According to r2SCAN, interstitial O near the SiO₂/Si(110) interface (5.7 Å into the amorphous SiO2 from interface 2, bonded to 1 H + 1 O at charge 0, bonded to 1 H + 1 Si at charge -2) (remark: one site in one model; shallow levels aren't counted; the defect moves or rebonds away from this site) has a stable charge state at the Si VBM of 0.00 e and a defect charge state with the Fermi level at the Si conduction band edge of -2 e. According to HISS, H interstitial near the interfaces of Hf₀.₅Zr₀.₅O₂ on SiO₂ on Si(001) (0.7 Å into the amorphous SiO2 from interface 2, the first interface of SiO2 with Hf0.5Zr0.5O2, bonded to 1 O at charge +1, bonded to 1 Hf + 1 Zr at charge -1) (remark: one site in one model; shallow levels aren't counted; its depth differs with its charge) has a stable charge state at the Si VBM of 1 e and a defect charge state with the Fermi level at the Si conduction band edge of -1 e. According to TASK, an O vacancy near the interface of HfO₂/SiO₂ on Si(001) (2.8 Å into the amorphous HfO2 from interface 3, the second interface of SiO2 with HfO2, at a site bonded to 4 Hf) (remark: one site in one model; shallow levels aren't counted; the defect moves or rebonds away from this site; a lower structure may be missing) has a stable charge state at the Si VBM of 2 e and a defect charge state with the Fermi level at the Si conduction band edge of 0.00 e. According to TASK, a silicon vacancy close to the Si(001)/Al₂O₃ interface (1.8 Å into the Si from interface 2, the lower (001) face of Si against Al2O3, at a site bonded to 4 Si) (remark: one site in one model; shallow levels aren't counted; a nearby site is lower; a lower state of another sort isn't counted; the defect moves or rebonds away from this site; includes a wider rearrangement of the stack; the carrier is trapped on other atoms nearby) has a stable charge state at the Si VBM of 0.00 e and a defect charge state with the Fermi level at the Si conduction band edge of -2 e.